{"compound": "wet-etch step in which aqueous HF2⁻ breaks the Si-O bond of the SiO2 cluster model Si(OH)3-OSi(OH)2F", "system": "3 further explicit waters, etchant at 1 mol/L, associative path", "method": "PBE0-D3(BJ)/SMD//B3LYP-D4", "remark": "this method missed its lab check; the change with temperature is unreliable", "log10 of the Eyring rate per bond in s⁻¹ (80 °C, 1 mol/L of etchant)": 4.6}
{"compound": "SiH3(NiPr2) on the chlorinated (-111) surface of monoclinic HfO2, carrying 2.3 terminal and 6.9 bridging Cl per nm²", "system": "coverage 0.76 per nm², intact", "method": "r²SCAN+rVV10", "deformation energy of the surface [eV]": 0.00, "deformation energy of the adsorbate [eV]": 0.01, "interaction energy of the deformed adsorbate and surface [eV]": -0.52, "nonlocal dispersion term of the adsorption energy [eV]": -0.40}
{"compound": "reaction Ni(CH3NC(CH3)NCH2)* → Ni* + CH3NC(CH3)NCH2* on Ni/Si-terminated NiSi(010) (axes b < a < c)", "method": "r²SCAN+rVV10//rev-vdW-DF2", "remark": "this method puts whole depositions too far uphill", "reaction energy (each species adsorbed separately) [eV]": -0.12}
{"compound": "amorphous mixed oxide of indium, gallium and zinc in the atomic proportions 1:3:6", "system": "Zn atom (bonded to 4 O; 3.35 Å from the defect) at an O vacancy with one H 2.5 Å away (charge -1; as H on metal; the missing O was bonded to 1 Ga and 2 Zn; the metals nearest to the vacant site are Zn at 1.3 Å, Ga at 1.7 Å, Ga at 2.8 Å, Zn at 2.9 Å and Zn at 3.4 Å)", "method": "LAK on r²SCAN geometries", "remark": "such values missed their lab check; a learned potential made the glass; metals trap two of the electrons, and in HSE06 such forms are almost never as stable as charge +1", "quadrupole coupling C_Q of ⁶⁷Zn [MHz]": 21.8}